DFT results

KSeO2F (P2_1/m) / HSE06 / shortest Se–neighbor distance in the first coordination shell 1.634 Å / longest Se bond length in the first coordination shell 1.634 Å